DFT results

Q: What does DFT-PBE give for Zn2SO [P-4m2, tetragonal] (remark: doubtful: the cell and its end members may not have kept one structure)?
A: The ΔE_mix vs. F-43m ZnS and F-43m ZnO is 95.53 meV atom⁻¹.